Formula & Symmetry & Method & Remark & Result \\
\hline
SnVSe₂Te₂ & P2/m, No. 10 & HSE06+D3(BJ) & not the ground state & net spin moment 0.31 μB per atom \\
AlInO₃ & R3c, No. 161 & r²SCAN & - & directionally averaged hole effective mass (harmonic mean) 2.735 m₀; Hill shear modulus 109.4 GPa; VRH Young's modulus 275.5 GPa; elastic tensor component C11 402.0 GPa; elastic tensor component C12 163.7 GPa; elastic tensor component C13 93.63 GPa \\